DFT results

amorphous InGaZnO4 (cooled at 270 K/ps), Zn atom (bonded to 5 O; 2.17 Å from the defect) at an O vacancy (charge +2; the missing O was bonded to 3 In and 1 Zn; nearest metals In at 1.8 Å, Zn at 2.2 Å, In at 2.4 Å, In at 2.6 Å and Zn at 3.3 Å) by r2SCAN meta-GGA (remark: such values missed their lab check; a learned potential made the glass; includes a lasting rearrangement of the glass) => zinc-67 quadrupolar coupling C_Q 18.9 MHz, quadrupole asymmetry parameter η 0.51